First-principles data

With PET-OMAD-S (machine-learned potential), we obtain for Sr3AsP [P3m1] a V/N of 31 Å^3/atom.
With HSE06, we obtain for RbLi2AsCl6 [#148] a V/N of 28 Å^3/atom.
With BEEF-vdW, we obtain for Cu2SbPS6 [#8] a V/N of 25 Å^3/atom.
Calculations on Ag3TeSe4 [#31] with PBEsol yield a V/N of 27 Å^3/atom.
Calculations on TiAgIn [#194] with PET-OMAD-S (machine-learned potential) yield a V/N of 18 Å^3/atom.
With PET-OMat-S (machine-learned potential), we obtain for Zn2InAl2 [#139] a V/N of 19 Å^3/atom.
With r2SCAN+rVV10, we obtain for BaCaSi [#62] a V/N of 33 Å^3/atom.
With r2SCAN, we obtain for Ta4NbGe3 [#140] a V/N of 16 Å^3/atom.
Calculations on Sc2Cu2Sn [#127] with r2SCAN yield a V/N of 18 Å^3/atom.
Calculations on Hf4InC2Sb [#187] with PET-OMat-S (machine-learned potential) yield a V/N of 18 Å^3/atom.
Calculations on LaY3Ni4O10 [#6] with PBEsol yield a V/N of 12 Å^3/atom.
With SevenNet-l3i5 (machine-learned potential), we obtain for La3Ag2NiSn3 [#189] a V/N of 25 Å^3/atom.
With r2SCAN, we obtain for SrAu2Al2 [#129] a V/N of 21 Å^3/atom.
Calculations on W8Sn [#139] with r2SCAN yield a V/N of 16 Å^3/atom.
With HSE06, we obtain for KZrSe2F [P21/m] a V/N of 26 Å^3/atom.
Calculations on MgGeAsP [#24] with LDA yield a V/N of 23 Å^3/atom.